DFT results

We ran DFT-LDA on CaLa2Te3 (space group P-3m1) and found that its enthalpy of formation is -1.63 eV atom⁻¹.
We ran GGA-PBEsol on Hf4PtZn (space group P4/mmm) and found that its enthalpy of formation is -0.47 eV atom⁻¹.
When CdHgZn2Se4 (space group I-4) is calculated with DFT-LDA (remark: doubtful: it includes the strain energy of another functional's geometry), the enthalpy of formation is -0.50 eV atom⁻¹.
When Pb2Cd2S3Se (space group R-3m) is calculated with r²SCAN, the enthalpy of formation is -0.69 eV atom⁻¹.
When NbTa2Ge2Si4 (space group C222) is calculated with GGA-PBEsol, the minimum optical phonon frequency ω_min at the Γ point (imaginary modes negative) is 103.0 1/cm, the electron-phonon interaction constant lambda is 0.443 and the electron mean free path at 300 K is 6.131 nm.
We ran PET-OMAD-S (machine-learned potential) on ordered BeSe0.75S0.25 (space group Amm2) and found that its volume per atom is 17.0 Å3/atom.
We ran mBJ on α-beryllium monoxide (+3.6% [1-100] uniaxial strain, lateral dimensions fixed) and found that its calculated direct gap E_g,dir is 9.173 eV. When unstrained BeO (P63mc) is measured, the band gap is 10.59 eV (ground-state structure, not zinc-blende; at Γ).
We ran r²SCAN on Sr2PdPtCd6 (space group Amm2) (remark: doubtful: two programs disagree under PBEsol) and found that its lattice parameter c is 12.75 Å.